At the DFT-r2SCAN level, the (1 1 2) surface of Pd$_2$MgCa$_2$ (Immm, #71) shows an E$_{surf}$ of 0.83 J m-2.

According to r2SCAN+U, MoCu$_3$La$_4$O$_{12}$ (P2$_1$/m, #11) has a formation energy of -2.60 eV per atom.

At the DFT-r2SCAN level, Ga$_3$Sc$_4$Ge (Imm2, #44) shows a magnetization M of 0.00 μ_B/atom.

According to r2SCAN+rVV10, MnAs$_2$Se$_4$ (C2/m, #12) has a shear modulus of elasticity of 13 GPa and a Young's modulus of 34 GPa.

At the DFT-HSE06 level, InSiO$_3$ (P-31m, #162) shows a calculated minimum direct band gap of 4.35 eV.

According to DFT-r2SCAN, the (1 1 3) surface of Rh$_2$Mo (Pnma, #62) has an E$_{surf}$ of 2.83 J m-2.

According to MPB, on r2SCAN with the gap of HSE06, SnTi$_3$Y$_4$O$_{14}$ (R-3m, #166) has a smallest distance between the centers of two waveguides for 450 nm light of 679 nm.

At the DFT-r2SCAN level, Al$_2$MgTe$_4$ (I-4, #82) shows a maximum over directions of the r2SCAN lattice thermal conductivity (LTC) at 300 K of 6.53 W/m-K.

According to TASK, SnNbO4 (Cm) has a calculated E$_{gap}$ of 1.62 eV.

According to BSE on r2SCAN, Sr2Mg(BO3)2 (C2/m) has a X-ray linear dichroism (XLD) at the oxygen K edge of 4.25 Mb and an E$_{CBM}$ − E$_{peak}$ for the first O K-edge XANES peak (BSE) of 2.0 eV.

According to the bands' velocities (r2SCAN, with PBEsol's spin-orbit correction), In$_6$Pt$_4$Ca (I-42m, #121) has a plasma energy ħω_p calculated with r2SCAN, including any SOC shift of 2.35 eV.

At the r2SCAN, from the Fermi surface level, ScBa$_2$O$_4$ (I4/mmm, #139) shows a directionally averaged Drude plasma energy of 1.41 eV.